La1 O9 V3(010) [P2₁/m], terminated by O over V, from the bulk band edges by r2SCAN => electron affinity 5.09 eV
BeTe₀.₉₆₉S₀.₀₃₁ [F4̄3m], randomly substituted solid solution by r2SCAN => volume 22.3 Å³/atom
Al1 La3 S7 Zn1 [P6₃], hydrogen in an interstitial position by HSE06 => transition level above valence band (+1/-1) 1.99 eV, transition level below conduction band (+1/-1) 1.32 eV
Ca1 Ge2 O5 [Pbam], aluminum dopant on a germanium site, 4e position (0, 0, 0.25), grown under conditions most conducive to this defect by r2SCAN with HSE06 band edges (remark: further charges may be stable) => formation energy with Fermi level at valence band top (charge 0) 1.98 eV, formation energy with Fermi level at valence band top (charge -1) 3.33 eV